Computed values

Q: What does hybrid DFT (HSE06) give for an interstitial nickel atom next to a substitutional aluminum atom (Ni_i–Al_Si) in diamond cubic Si [Fd-3m, cubic] (charge 0, spin 1/2, about Cs symmetry, nucleus: Si with 1 Ni at 2.31 Å, 3 Si at 2.34 to 2.37 Å and 1 Al at 2.56 Å, 2.31 Å from the atom with the most spin, mean of 2 alike) (remark: the isotropic part lacks core polarization)?
A: The ²⁹Si A-tensor principal component of least magnitude is 4.41 MHz, the middle principal silicon-29 HFC value by magnitude is 7.63 MHz and the ²⁹Si principal hyperfine coupling constant of largest magnitude is -27.1 MHz.